Simulation summary

PET-MAD-S 1.6 (machine-learned potential) predicts that the (11-20) surface of GaBAsSb (R3m) (5.8 Å film) has an E_surf of 0.84 J/m2.
PBE predicts that the (010) face of CuAl₇ (Cmmm, No. 65) (11.5 Å film) has an E_surf of 0.96 J/m2.
PET-OMAD-S (machine-learned potential) gives the (010) surface of NbW (Cmme) (9.1 Å film) an E_surf of 2.79 J/m2.
PBE predicts that a neutral Ge vacancy defect in ordered TiSi₀.₇₅Ge₀.₂₅ (Fmmm, No. 69) (32-atom cell, from the pure elements) has an E_form of 1.79 eV.